Computed values

1. hexagonal MnZn₃ (P6₃/mmc, No. 194): PBE lattice constant a 5.483 Å, lattice constant c 4.342 Å, density 7.376 g/cm³, mean distance to the nearest neighbour 2.678 Å, shortest distance between two atoms 2.678 Å [expt.: a = 2.75 Å (ε', Ni3Sn type, hcp subcell, metastable quenched phase)]
2. beta-iron monoboride (Pnma, No. 62), (001)-oriented surface, d_slab = 5.9 Å: PBE net moment 0.88 μB per atom
3. cubic indium nitride (InN) (F-43m, No. 216), (110)-oriented surface, d_slab = 16.1 Å: r2SCAN surface energy 1.53 J/m²
4. monoclinic silicon diselenide (SiSe₂) (C2/c, No. 15): rSCAN calculated widest gap near the Fermi level 1.795 eV, calculated gap between filled and empty levels 1.795 eV [expt.: SiSe2 (phase not stated): band gap = 2.4 eV]
5. monoclinic NbMo₃S₄Se₄ (Pm, No. 6), Sb atom occupying a Se lattice site (Sb_Se) (site 1 of 4), 25% Sb substitution: r2SCAN+D3(BJ) lattice constant a 5.675 Å, lattice constant b 3.207 Å, lattice constant c 13.29 Å, mean distance from the doped site to its 3 nearest neighbours 2.900 Å, change in volume per atom 3.126 %
6. Bi3SbS2Se4 (Cm): PET-OMAD-S (machine-learned potential) (remark: doubtful: it includes the strain energy of another functional's geometry) energy of formation -0.35 eV per atom
7. monoclinic Ge₃Si₅ (Pm, No. 6), neutral Ge vacancy (V_Ge) (site 1 of 3), 32-atom cell, Ge-rich growth conditions: PBE (remark: doubtful) defect formation energy 3.11 eV
8. P-gold(I) bromide, Zn atom occupying an Au lattice site (Zn_Au), doped at 1 in 16, biaxially strained by -1.6% in the (001) plane: PBE+D3(BJ) substitution energy -0.01 eV